- AgIn [P-6m2], -1% uniaxial strain along [11-20]: SevenNet-0 (machine-learned potential) atomic volume 22 Å^3/atom
- Al₃B₂N₆Sc [#156], pressurized to 4 GPa: DFT-PBE harmonic mean of the directional hole effective masses 0.835 m0
- MoSSeTi [#156], uniaxially strained by +1.5% along [112̄0]: PET-OMAD-S (machine-learned potential) atomic volume 15 Å^3/atom
- Mg₃O₄Zn [#166], +1% [0001] uniaxial strain, lateral dimensions fixed: DFT-PBEsol E_strain 0.947 meV/atom, stress along the uniaxial loading direction (positive for tension) 3.111 GPa